CrCo3, (0001) film, thickness ≈ 8 Å, Ir substituted for the outermost Co | LDA (remark: doubtful) | largest atomic spin magnetic moment: 0.000 Bohr magnetons
Mn3Ni (I4/mmm, no. 139) | MEAM (force field) | modulus of rigidity (Hill average): 47.41 GPa | aggregate Young's modulus Y (VRH): 128.2 GPa | elastic modulus C11: 188.2 GPa | elastic modulus C12: 125.2 GPa | elastic modulus C13: 122.8 GPa | elastic modulus C33: 185.6 GPa
Ba2CoZnN (P4/mmm, no. 123), Ir on the Co site, 1/6 substitution | optB88-vdW (remark: doubtful: it includes the strain energy of another functional's geometry) | energy of substitution: -0.71 eV
Na2TeF6 (P312, no. 149) | PBEsol | density: 3.455 g/cm^3 | average distance from Na to its 6 nearest neighbors: 2.343 Å
Sc2IrO6 (P42/mnm), Yb substituting for Sc, 1 in 8 | r2SCAN (remark: doubtful) | energy of substitution: 1.36 eV
TaWMoSi6 (I4mm, no. 107), neutral Si monovacancy (next to 4 Mo, 5 Si and 1 W), 36-atom host supercell, chemical potentials taken from the elemental phases | PET-OMAD-S (machine-learned potential) | E_f: 2.63 eV
thortveitite-type In2Ge2O7, P on the In site, 1/6 substitution | HISS | calculated widest DOS gap near the Fermi level EF: 3.695 eV | calculated E_LUMO − E_HOMO: 3.695 eV; vs measured: undoped In2Ge2O7 (C2/m): band gap = 4.43 eV
Cs2TlVSe4 (I-42m), (100) surface, 12.7 Å film | r2SCAN | specific surface energy: 0.18 J/m²
chalcopyrite-type ZnSiP2 | LDA | V/N: 18.3 A^3/atom
PbSn5Te6(010) surface (C2/m, no. 12), thickness t = 6.7 Å | HSE06 (remark: doubtful: it includes the strain energy of another functional's geometry) | specific surface energy: 0.46 J/m²
MnFe3Co(100) surface (Imm2, no. 44), thickness t = 4.8 Å | r2SCAN (remark: doubtful: the cells may differ in a second way, such as a distortion that only some of them made, so their differences needn't come from the stated change) | D(E) averaged from about 0.2 eV below to about 0.2 eV above EF: 0.780 states/eV per atom | electron spin polarization in an energy window around EF: -45.36 % | largest atomic spin magnetic moment: 3.876 Bohr magnetons
SrCuTaS4 (P21/m, no. 11) | HSE06 | V/N: 27.5 A^3/atom
BaRh3Ge2 (P6/mmm, no. 191) | HSE06 | bulk modulus: 139 GPa
Hf4GaAsN2 (P-6m2, no. 187), neutral Ga on the Hf site (site 2 of 2), 32-atom supercell | HSE06 | D(E) averaged from about 0.4 eV below to about 0.4 eV above EF: 0.274 states/eV per atom
SrFeRhAs2 (I-4m2) | r2SCAN | unit-cell parameter a: 3.992 Å | unit-cell parameter c: 12.00 Å
ZrW4O12 (I4/mmm, no. 139), Ta on the W site, 1/8 substitution | PBEsol | D(E) averaged from about 0.4 eV below to about 0.4 eV above EF: 0.250 states/eV per atom
InGa7Te3Se5 (P3m1, no. 156), neutral Te monovacancy (site 3 of 3), 48-atom host supercell, chemical potentials taken from the elemental phases | PBEsol+D3(BJ) (remark: doubtful: it includes the strain energy of another functional's geometry) | E_f: 0.81 eV
V2MoCr (Fm-3m, no. 225), Nb on the Mo site, 1/8 substitution | PET-OMat-S (machine-learned potential) | energy of substitution: 0.56 eV
LiCaAs (P4/nmm) | MACE-MPA-0+D3(BJ) (machine-learned potential) | E_form: -1.12 eV per atom
VMo4GeSi2 (I4/mcm), (101) surface, 10.8 Å film | r2SCAN | E_vac − EF: 4.35 eV
GaAl5P2As4 (P3m1, no. 156), neutral Al on the P site (next to 4 Al), 48-atom supercell | v2-sregTM (remark: doubtful) | net magnetic moment of the simulation cell (spin only): 0.222 Bohr magnetons | largest atomic spin magnetic moment: 0.020 Bohr magnetons
Ti3Ir4In (P4/mmm, no. 123), neutral Ti monovacancy (site 3 of 3), 32-atom host supercell, chemical potentials taken from the elemental phases | r2SCAN | E_f: 3.30 eV
InSiTe3 (P-31m, no. 162), Fe on the In site, 1/6 substitution | mBEEF | calculated widest DOS gap near the Fermi level EF: 0.266 eV | calculated E_LUMO − E_HOMO: 0.266 eV
Ca2ZnGa6 (C2/m, no. 12) | r2SCAN | D(E) averaged from about 0.4 eV below to about 0.4 eV above EF: 0.305 states/eV per atom
Co2Pt2Ni4SiGe3 (I4mm, no. 107) | PET-OMat-S (machine-learned potential) | E_form: -0.31 eV per atom
VAlO3(100) surface (P21/m, no. 11), thickness t = 4.9 Å | PBEsol+DMFT (remark: not the ground state) | max. long-lived d moment (PM state): 1.953 Bohr magnetons | largest equal-time local magnetic moment of any d shell: 2.190 Bohr magnetons
CoNi2, (0001) film, film thickness ~12 Å, {111}-oriented with respect to the parent cubic axes, Pt in place of the outermost Ni | PBEsol+SOC | net spin moment: 0.87 μB/atom
CaCu4Zn4, (101) film, thickness ≈ 11 Å, indices referred to the ordered cell | v2-sregTM | E_vac − EF: 4.24 eV
CdHg4S2Se3(100) surface (I-4m2, no. 119), thickness t = 4.3 Å | PBEsol | electron affinity: 4.16 eV
La2Au4Ga3Sb (P-4m2, no. 115), neutral Ga on the Au site (site 2 of 3), 30-atom supercell | r2SCAN | average outward displacement of the defect's nearest neighbors: 0.011 Å | greatest distance moved by any host atom: 0.028 Å
RbK2H2F(110) surface (I4/mmm, no. 139), thickness t = 11.2 Å | HSE06 | specific surface energy: 0.14 J/m²
LuMn2Ge2(100) surface (I4/mmm, no. 139), thickness t = 7.7 Å | PBEsol | D(E) averaged from about 0.2 eV below to about 0.2 eV above EF: 0.638 states/eV per atom | electron spin polarization in an energy window around EF: -15.87 % | largest atomic spin magnetic moment: 2.771 Bohr magnetons